Simulation summary

Compound & Symmetry & Functional & Mixing enthalpy with respect to R-3m Mg2Pt3Si and R-3m Cd2Pt3Si [meV/atom] \\
\hline
Pt6Cd3MgSi2 & R3m & r²SCAN & -3.125 \\